| Formula | Case | Method | max. bond angle C-W-O [degrees] |
|---|---|---|---|
| gaseous W(CO)5(OH2)⁺ | doublet, cation of: aquapentacarbonyltungsten | ωB97X-D3(BJ) | 180 |